compound & symmetry & case & theory & remark & isotropic ⁶⁹Ga hyperfine coupling a [MHz] & axial ⁶⁹Ga hyperfine coupling b (A∥ = a + 2b) [MHz] \\
\hline
wurtzite GaN & P6$_3$mc, #186 & Ga-on-N antisite, charge 0, spin 1, about C3v symmetry, nucleus: Ga with 3 N at 1.92 to 1.94 Å and 1 Ga at 2.30 Å, 2.3 Å from the atom with the most spin, mean of 3 alike & DD-PBE0 on HSE06 geometries & the isotropic part lacks core polarization & 251 & 34.3 \\